Computed values

formula  symmetry  system  theory  remark  calculated bandgap [eV]
monoclinic ordered Sn0.5Ge0.25Si0.25 (010)  Pm  H-capped slab of thickness 14.8 Å  r2SCAN  -  0.8
Co4Cu3PtNi6  P1  -  HSE06  -  0.0
tetragonal ZrAg5 (110)  P4/mmm  slab thickness = 8.3 Å  HISS  -  0.0
cubic NpSe (110)  Fm-3m  slab thickness = 8.0 Å  LDA  -  0.0
monoclinic Cs2CdSbH  P21/m  -  LDA  -  1.3
W4Mo5  I4/mmm  (110) surface, 13.3 Å film  SOGGA  -  0.0
monoclinic N2S3Cl2  P21  -  HSE06+D3  -  2.8
triclinic Sc5SeS5 (010)  P-1  slab thickness = 16.4 Å  HSE06  -  0.0
triclinic KNa2YBr5Cl  P1  -  SCAN  -  5.1
tetragonal IrPt8 (100)  I4/mmm  slab thickness = 8.3 Å  HSE06  -  0.0
cubic MnTiF6 (001)  Fm-3m  slab thickness = 4.0 Å  HISS  -  5.2
monoclinic HgZn4STe4  Cm  -  LDA  -  0.0
CoIn2  -  (101)-oriented film, around 8 angstroms thick, outermost cobalt swapped out for iridium  PBEsol+DMFT  -  0.0
rhombohedral ZnRhF6 (10-10)  R-3  slab thickness = 4.3 Å  HSE06  doubtful: the gap is so narrow that the bands may be crossed or inverted  0.1
rhombohedral Hf2ZnC  R-3m  -  r2SCAN+D3(BJ)  -  0.0
rhombohedral LiSn3BiTe5 (11-20)  R3m  slab thickness = 4.4 Å  HSE06  -  1.6
CaCu2GaGe  Imm2  (100) surface, 12.0 Å film  HSE06  -  0.0
tetragonal Rb2TiCl4Br2 (100)  I4/mmm  slab thickness = 10.7 Å  HISS  -  3.7
Al2AsSb  P3m1  (11-20) surface, 8.3 Å film  HSE12  -  2.1
tetragonal LaRhSb2 (100)  P4/nmm  slab thickness = 13.1 Å  HSE06  -  0.0
HfTi2C2N  P3m1  (11-20) surface, 7.8 Å film  PBEsol  -  0.0
triclinic ReSTe  P-1  -  HSE06+D3  -  1.3
cubic ZrRuCoGa (110)  F-43m  slab thickness = 8.6 Å  LDA  -  0.0
monoclinic V5Se2S2  C2/m  -  PBEsol  -  0.0